double perovskite SFRO (space group I4/m)
functional: r2SCAN
magnetic moment per atom: 0.30 μB per atom
experimental value: saturation moment per atom = 0.27 μB (double perovskite)

MnFeOF4 (space group C2/c)
functional: r²SCAN+U
ρ: 4.10 g/cm3
energy above the lowest-energy combination of other phases: 49 meV atom⁻¹

cesium iron oxide CsFeO2 (space group C2/c)
functional: r²SCAN+U
magnetic moment per atom: 0.00 μB per atom

Rb2HgCl4 (space group I4/mmm)
functional: r²SCAN+rVV10
formation enthalpy: -1.68 eV per atom

thallium gallium telluride (TlGaTe2) (space group I4/mcm)
functional: HSE06
calculated band gap: 0.90 eV
experimental value: band gap = 1.2 eV (indirect)

lithium vanadium fluoride LiVF3 (space group R3c)
functional: r²SCAN+U
average volume per atom: 10.9 Å³ per atom

magnesium titanium platinum arsenide MgTiPt2As2 (space group R3m)
functional: r2SCAN
formation enthalpy: -0.84 eV per atom

potassium cerium titanium oxide KCeTiO4 (space group P4/nmm)
functional: r²SCAN+U
formation enthalpy: -3.28 eV per atom

ordered Cs0.5Rb0.5I (space group R-3m)
functional: HSE06
calculated minimum vertical gap between the valence and conduction bands: 4.80 eV
ρ: 3.51 g/cm3
energy above the lowest-energy combination of other phases: 2 meV atom⁻¹

Ca2V3O5 (space group P42)
functional: PBEsol
magnetic moment per atom: 0.00 μB per atom

lutetium copper antimonide LuCuSb2 (space group P4/nmm)
functional: r2SCAN
magnetic moment per atom: 0.00 μB per atom

Sc(OH)2Br (space group Cc)
functional: r²SCAN+rVV10
average volume per atom: 13.8 Å³ per atom

Hf3(BO3)4 (space group R-3)
functional: PBE
calculated minimum vertical gap between the valence and conduction bands: 3.65 eV

copper tungsten rhenium oxide Cu3W2Re2O12 (space group C2/m)
functional: r2SCAN
formation enthalpy: -1.57 eV per atom

Mg-Ir compound Mg3Ir (space group P63/mmc)
functional: r2SCAN
ρ: 5.98 g/cm3
energy above the lowest-energy combination of other phases: 16 meV atom⁻¹
cohesive energy Ec: 3.40 eV per atom
N(EF): 0.35 per eV per atom

FeB2 (space group P6/mmm)
functional: r2SCAN
ρ: 5.71 g/cm3
cohesive energy Ec: 5.62 eV per atom